Computed values

GeIr₂Ni₈ (C2/m)
functional: r²SCAN
Ni 3d projected DOS at the Fermi level (states/eV per Ni atom): 1.14
Ir 5d projected DOS at the Fermi level (states/eV per Ir atom): 1.06
Ge 4s projected DOS at the Fermi level (states/eV per Ge atom): 0.055
Ge 4p projected DOS at the Fermi level (states/eV per Ge atom): 0.17

Co₁₂Dy₂P₇ (P6̄)
functional: r²SCAN
Dy 5d projected DOS at the Fermi level (states/eV per Dy atom): 0.30
Co 3d projected DOS at the Fermi level (states/eV per Co atom): 0.37
P 3p projected DOS at the Fermi level (states/eV per P atom): 0.17

Ir₃Ni₅ (Cmmm)
functional: r²SCAN
Ni 3d projected DOS at the Fermi level (states/eV per Ni atom): 1.18
Ir 5d projected DOS at the Fermi level (states/eV per Ir atom): 1.32

ZrTiFe4 (P-3m1)
functional: r²SCAN
Zr 4d projected DOS at the Fermi level (states/eV per Zr atom): 0.51
Ti 3d projected DOS at the Fermi level (states/eV per Ti atom): 0.52
Fe 3d projected DOS at the Fermi level (states/eV per Fe atom): 0.41

Ag₁₀SrY (Pmmm)
functional: r²SCAN
Sr 4d projected DOS at the Fermi level (states/eV per Sr atom): 0.72
Y 4d projected DOS at the Fermi level (states/eV per Y atom): 1.59
Ag 4d projected DOS at the Fermi level (states/eV per Ag atom): 0.065

Ba₂GaSb₂ (Ibam)
functional: r²SCAN+rVV10
Ba 5d projected DOS at the Fermi level (states/eV per Ba atom): 0.41
Ga 4s projected DOS at the Fermi level (states/eV per Ga atom): 0.28
Ga 4p projected DOS at the Fermi level (states/eV per Ga atom): 0.075
Sb 5s projected DOS at the Fermi level (states/eV per Sb atom): 0.009
Sb 5p projected DOS at the Fermi level (states/eV per Sb atom): 0.29

CuNi₂RhSc₄ (R3̄m)
functional: r²SCAN
Sc 3d projected DOS at the Fermi level (states/eV per Sc atom): 0.52
Ni 3d projected DOS at the Fermi level (states/eV per Ni atom): 0.46
Rh 4d projected DOS at the Fermi level (states/eV per Rh atom): 0.24
Cu 3d projected DOS at the Fermi level (states/eV per Cu atom): 0.091

Co₆Ga₆Mg (Immm)
functional: r²SCAN
Co 3d projected DOS at the Fermi level (states/eV per Co atom): 0.63
Ga 4s projected DOS at the Fermi level (states/eV per Ga atom): 0.038
Ga 4p projected DOS at the Fermi level (states/eV per Ga atom): 0.24

Bi₄In₃Mg₄ (Immm)
functional: r²SCAN+rVV10
In 5s projected DOS at the Fermi level (states/eV per In atom): 0.057
In 5p projected DOS at the Fermi level (states/eV per In atom): 0.49
Bi 6s projected DOS at the Fermi level (states/eV per Bi atom): 0.051
Bi 6p projected DOS at the Fermi level (states/eV per Bi atom): 0.27

CaCuGe₃ (I4mm)
functional: r²SCAN
Ca 3d projected DOS at the Fermi level (states/eV per Ca atom): 0.12
Cu 3d projected DOS at the Fermi level (states/eV per Cu atom): 0.069
Ge 4s projected DOS at the Fermi level (states/eV per Ge atom): 0.045
Ge 4p projected DOS at the Fermi level (states/eV per Ge atom): 0.23

As₂La₄PSe (P2/m)
functional: r²SCAN+rVV10
La 5d projected DOS at the Fermi level (states/eV per La atom): 0.38
La 4f projected DOS at the Fermi level (states/eV per La atom): 0.055
As 4s projected DOS at the Fermi level (states/eV per As atom): 0.001
As 4p projected DOS at the Fermi level (states/eV per As atom): 0.063
P 3p projected DOS at the Fermi level (states/eV per P atom): 0.064
Se 4p projected DOS at the Fermi level (states/eV per Se atom): 0.039

Ag₃ClF₅ (C2/m)
functional: r²SCAN
Ag 4d projected DOS at the Fermi level (states/eV per Ag atom): 0.32
Cl 3p projected DOS at the Fermi level (states/eV per Cl atom): 0.33
F 2p projected DOS at the Fermi level (states/eV per F atom): 0.13